Simulation summary

Within DFT-PBEsol, CCdZr$_2$ in P6$_3$/mmc, No. 194 (lattice fixed to that of Zr$_2$InC) is found to have an e-ph resistivity at 300 K (I ∥ ab) of 29.95 μΩ cm, a ρ$_{ph}$(300 K) along c of 141.5 μΩ cm, an electron-phonon coupling strength λ of 0.611 and an electronic mean free path at T = 300 K of 4.170 nm.
Within N12, AsMg$_2$Rb$_2$Sb in P4mm, No. 99 is found to have a mean atomic volume of 30.8 Å3/atom.
Within DFT-r2SCAN, Sc2ZrPt3 in Immm is found to have an a-axis length of 3.441 Å, a cell parameter along the b axis of 4.319 Å, a lattice constant c of 15.15 Å, a crystallographic density D$_x$ of 11.30 g/cm^3, a mean NN distance of 2.740 Å and an average distance from Pt to its 9 nearest neighbors of 2.873 Å.
As$_2$CaLaPd$_2$ in P-3m1, No. 164 was studied in DFT-HSE06, where its incompressibility equals 84 GPa.
K$_2$LiSb in F-43m, No. 216 was studied in optB88-vdW, where its m$_e$* equals 0.14 m_0.
Nb3W3AlSn in R3 was studied in DFT-HSE06, where its mean atomic volume equals 16.8 Å3/atom.
C$_3$Si$_2$Ti in P6$_3$mc, No. 186 was studied in DFT-r2SCAN, where its a-axis length equals 3.145 Å, its lattice constant c equals 15.75 Å, its crystallographic density D$_x$ equals 3.448 g/cm^3, its mean NN distance equals 1.913 Å, its shortest bond length from C to its first coordination sphere equals 1.883 Å and its largest C–ligand distance in the first coordination shell equals 2.086 Å.
Within DD-RSH-CAM, CdMg$_2$O$_8$Pt$_2$Zn in Imm2, No. 44 is found to have a calculated minimum direct band gap of 3.991 eV.
LiYPdSn in F-43m was studied in DFT-PBEsol (remark: doubtful), where its m$_e$* equals 0.64 m_0.
Within SevenNet-l3i5 (machine-learned potential), MoNb$_2$O$_8$ in P1, No. 1 (+1.6% (001) biaxial strain) is found to have a mean atomic volume of 15.0 Å3/atom.
Ni$_2$P$_2$Sc in P-3m1, No. 164 was studied in PBEsol+DMFT, where its largest paramagnetic-state d-shell local moment at long times equals 0.085 μ_B, its maximum short-time (τ = 0) d-shell moment equals 1.017 μ_B and its mass enhancement m*/m equals 1.190.
Within PBEsol on HSE06 bands + spin-orbit coupling, GaInN$_2$ in I-42d, No. 122 is found to have a hole drift mobility μ$_p$ (⊥ c, T = 300 K) of 66.68 cm2/V·s, a hole drift mobility μ$_p$ (∥ c, T = 300 K) of 73.33 cm2/V·s, an average hole mobility in the strained plane at 300 K of 66.68 cm2/V·s and a hole mobility perpendicular to the strained plane at 300 K of 73.33 cm2/V·s.
O$_8$Si$_3$Ti in P2/m, No. 10 was studied in DFT-PBEsol, where its mean atomic volume equals 8.5 Å3/atom.
Al$_2$GaN$_4$Sc in Cmmm, No. 65 (-1.5% [100] uniaxial strain) was studied in DFT-r2SCAN, where its strain energy equals 2.800 meV atom⁻¹ and its uniaxial stress (tension positive) equals -6.485 GPa.
B$_2$FeRuSr in I-4m2, No. 119 was studied in DFT-PBEsol, where its E$_{form}$ equals -0.24 eV per atom.
Within DFT-r2SCAN, MgCd2S3 in P-3m1 (remark: without LO-TO splitting) is found to have a highest phonon wavenumber at q = 0 (without LO–TO splitting) of 323 cm-1.